an O vacancy with added N near the interface of amorphous HfO2 on amorphous SiO2 (model 2), 0.3 Å into the amorphous HfO2 from interface 1; TASK (remark: one site in one model; the same calculation in HSE06 missed its lab check); transition level above valence band of amorphous HfO2 (+1/0): 1.35 eV; transition level above valence band of amorphous HfO2 (0/-1): 1.75 eV
ruthenium aluminide (RuAl) (Pm-3m), randomly distributed Sn_Al substitutional defects, 6.1 per 100 lattice sites, or 12% of the Al sites; PBEsol; typical distance from Sn to the nearest Sn: 3.84 Å; typical distance from Sn to the nearest Al: 3.01 Å; typical distance from Sn to the nearest Ru: 2.62 Å; typical distance from Al to the nearest Al: 2.96 Å; typical distance from Al to the nearest Ru: 2.57 Å; typical distance from Ru to the nearest Ru: 2.96 Å
amorphous phase of In-Ga-Zn-O with 3:2:1 cation stoichiometry, In atom (bonded to 6 O; 2.60 Å from the defect) at interstitial H (charge +1; as a hydroxyl; nearest metals In at 2.4 Å, In at 2.6 Å, Ga at 3.0 Å, In at 3.1 Å and In at 3.3 Å); r2SCAN (remark: such values missed their lab check, which had only other elements; a learned potential made the glass); quadrupole coupling C_Q of ¹¹⁵In: -170 MHz; field-gradient asymmetry η: 0.43
Si0.5Ge0.5(100), with OH on each dimer's Si and H on its Ge, on alternate sides of the row, etch step (*GeH)(*Si)2Si(OH) + HCl(g) → (*GeH)(*Si)SiCl(OH) + *SiH (HCl breaking the Si-Si back bond), at a site where one Si atom starts bonded to O at 1.66, Si at 2.35, Si at 2.37, Ge at 2.47 Å, 1.22 nm² cell; rev-vdW-DF2//r2SCAN+rVV10 (remark: not checked against measurements; one random arrangement of the alloy); adsorption energy before reaction (negative if bound): -0.45 eV; reaction energy (from the separated reactants to the product): -0.60 eV
sapphire (alumina), Hf substituting for Al next to F substituting for O, charge +1, spin 1/2, about C1 symmetry, nucleus: Al with 6 O at 1.84 to 2.00 Å, 3.61 Å from the atom with the most spin; HSE06; quadrupole coupling eQVzz/h of ²⁷Al: -4.15 MHz; field-gradient asymmetry η: 0.51; net spin on the atom (in its Voronoi cell): 0.004 electrons; net s spin on the atom (in its PAW sphere): 0.002 electrons; net p spin on the atom (in its PAW sphere): 0.002 electrons; net d spin on the atom (in its PAW sphere): 0.001 electrons
ordered In0.75Al0.25As (P-43m), Au substituting for Al, an ordered alloy, with the pure elements as reservoirs; rev-vdW-DF2 with HSE06 band edges (remark: a lower state may be missing; not checked against measurements); formation energy with Fermi level in mid gap: 2.46 eV; most stable charge with Fermi level in mid gap: 0.00 e
alpha-quartz germanium dioxide (P3_121), Mg substituting for Ge, charge +2, spin 2, about C1 symmetry, nucleus: O with 2 Ge at 1.75 to 1.76 Å, 5.56 Å from the atom with the most spin; HSE06 (remark: a lower, rearranged state exists; the ground state is unsure); isotropic ¹⁷O hyperfine coupling a: -3.95 MHz; axial ¹⁷O hyperfine coupling b (A∥ = a + 2b): -1.28 MHz; quadrupole coupling eQVzz/h of ¹⁷O: -7.17 MHz; field-gradient asymmetry η: 0.72; net spin on the atom (in its Voronoi cell): 0.027 electrons; net s spin on the atom (in its PAW sphere): 0.002 electrons
OH-covered a-HfO2 (6.7 per nm²), one impact of a neutral 25 eV Ar atom, incident along the normal, on a line that passes 1.81 Å from H 0.8 Å below the top and 1.95 Å from O 1.2 Å below the top, slab at 0 K; r2SCAN molecular dynamics (remark: not checked against measurements; one trajectory, not a mean; a learned potential made the glass); exit angle of the reflected Ar (from the normal): 31 degrees; scattering angle of the reflected Ar (from its incident direction): 149 degrees